We ran r2SCAN on Ti₄W₄Co₄NiPt₃ [Immm] and found that its average nearest-neighbor distance around Ni (CN = 12) is 2.655 Å.
When the Hf_Au⁰ defect in Hf₂ZrRhAu₂Al₃ [Amm2] (36-atom simulation cell) is calculated with rev-vdW-DF2, the N(E) within ~0.4 eV of EF is 0.577 states/eV per atom.
When a neutral Mo vacancy (next to 3 S and 3 Se) in Mo2SSe2Te [P3m1] (24-atom cell) is calculated with rev-vdW-DF2 (remark: doubtful), the net μ_spin per cell is 0.374 μ_B and the highest spin magnetic moment among all atomic sites is 0.033 μ_B.
When the (110) surface of Ta5Mo4 [I4/mmm] (13.6 Å film) is calculated with r²SCAN+SOC, the vacuum work function is 4.77 eV.
When the Ni_Pd defect in PdAu₇ [Fm-3m] (1 in every 4 substituted) is calculated with HSE06, the substitution energy E_sub is 1.10 eV.
We ran MS-B86bl on the Ca_Mg defect (site 1 of 2) in magnesium disulfate [P-1] (1 in every 4 substituted) and found that its theoretical largest energy gap near the Fermi level is 6.606 eV and its theoretical energy gap between occupied and unoccupied states is 6.606 eV.
We ran r2SCAN on Pb₄SnSe₅ [C2/m] and found that its theoretical energy gap is 0.40 eV.
When PdNiIn3 [P-3m1] is calculated with MACE-MPA-0 (machine-learned potential), the formation energy from the elements is -0.31 eV atom⁻¹.
We ran HSE06 on the (100) surface of Mg₃SSe₂ [Immm] (7.6 Å thick film) and found that its theoretical energy gap is 2.40 eV.
When ordered Ta₀.₅Nb₀.₅AlF₅ [C2/m] is calculated with mBEEF (remark: doubtful: it includes the strain energy of another functional's geometry), the energy relative to the composition-weighted average of NbAlF₅ and TaAlF₅ in their Immm forms is 18.13 meV atom⁻¹.
We ran PET-OMat-S (machine-learned potential) on Mn₄InCo₇Si₄ [Fd-3m] (long dopant–dopant distance) and found that its E_int of the pair (< 0 for attraction) is 0.071 eV.
When the Va_C⁰ defect (next to 5 Ti and 1 V) in Ti₂VC₂ [C2/m] (30-atom supercell, referenced to the pure elements) is calculated with PBEsol, the formation enthalpy is 2.02 eV.